Simulation summary

Formula & Symmetry & System & Method & Remark & Electron effective mass m* [mₑ] \\
\hline
Ag2CuPO4 & P1 & +1.6% uniaxial strain along [001] & DFT (PBEsol) & - & 1.06 \\
NaRa2ReO6 & Fm-3m & - & MS-PBEl & - & 1.02 \\
Ba2Ca2Sb2Se & I4/mmm & - & WC & - & 0.21 \\
Bi2GeTe4 & R-3m & -3.6% strain applied along the [11-20] axis & mBJ & - & 0.14 \\
Cu2S4SiSr & P-42c & 4.5 GPa & DFT (PBEsol) & doubtful & 0.29 \\
BaHfO8Sb2 & C2/m & in the unit cell of BaHfAs2O8 & DFT (r2SCAN) & - & 0.49 \\
GeN8Si2Sn3 & Cm & 10 GPa & hybrid DFT (HSE06) & - & 0.32 \\
KCdFBrCl & Cm & - & DFT (r2SCAN) & - & 0.45 \\
Bi2O6Te & Aea2 & -0.75% (001) biaxial strain & DFT (PBEsol) & - & 0.46 \\
zinc blende Si0.5Ge0.5 & - & - & DFT (LDA) & - & 0.26 \\
GeS2 & P42/nmc & 3 GPa & DFT (r2SCAN) & - & 0.24 \\
Ba3Bi4Sc2 & C2/m & -1.5% (100) biaxial strain & WC & - & 1.78 \\
C20H12F2N4O4 & Cc & - & HSE06+D3(BJ) & doubtful: the cells may differ in a second way, such as a distortion that only some of them made, so their differences needn't come from the stated change & 5.43 \\
HNbSSe & R3m & -4.5% strain applied along the [11-20] axis & AM05 & doubtful & 0.65 \\
CO2 & Cmce & 1 GPa & DFT (LDA) & - & 1.25 \\
Al2InP2Sb & Imm2 & - & DFT (PBEsol) & - & 0.13 \\
C4H9PO4S & Pc & +1% strain applied along the [001] axis & r2SCAN+rVV10 & doubtful & 3.12 \\
C10H6B2F4N4 & C2/m & - & r2SCAN+D3(BJ) & - & 3.48 \\
Hg3Pb2S2Te3 & Cm & - & DFT (r2SCAN) & - & 0.40 \\
MgNa2S4Sn & I-4 & - & DFT (r2SCAN) & - & 0.39 \\
RbMg4Sb3 & P4/mmm & - & mTASK & - & 0.41 \\
S2Sb & C2/m & - & GLLB-SC & - & 0.70 \\
C2H4N2S2 & P21/c & at 1 GPa & vdW-DF2 & - & 1.64 \\
LiLa2CuO2S2 & P-4m2 & - & DFT (PBEsol) & doubtful & 0.52 \\
Pb2ScBiO6 & R-3 & - & DFT (PBEsol) & - & 0.54 \\
Al5As5GaSb & Pmm2 & - & r2SCAN+rVV10 & - & 0.31 \\
C6H4F4Br2Bi2 & P-1 & - & r2SCAN+D3(BJ)-ATM & - & 1.54 \\
C6I6 & P21/c & - & r2SCAN+D3(BJ)-ATM & - & 0.64 \\
wurtzite AlN & P63mc & +3% shear, axes [1-100] and [11-20] & DFT (r2SCAN) & - & 0.31 \\
CsNa2NbO4 & I-42m & - & optB88-vdW & - & 0.61 \\
Al3AsN2 & Cmc21 & +2.25% (001) biaxial strain & DFT (PBEsol) & - & 0.32 \\
As2S2Se & R-3m & +0.75% (0001) biaxial strain & DFT (r2SCAN) & - & 0.19 \\